{"compound": "clean Ir(111)", "system": "surface Ir atom (bonded to 9 Ir, and to 2 C of the adsorbate; 0.2 Å above the adsorbate-free surface's top heavy atom) beside intact adsorbed Ir(acac)3, adsorbed at an areal density of 0.63/nm²", "method": "PBEsol ΔSCF on r²SCAN+rVV10 geometries", "remark": "its lab check passed, but had no case like this", "Ir 4f7/2 BE (vs. EF, one-point calibration to experiment) [eV]": 60.69, "iridium 4f7/2 core-electron binding energy shift (ΔCEBE) from the same level in the substrate [eV]": -0.12}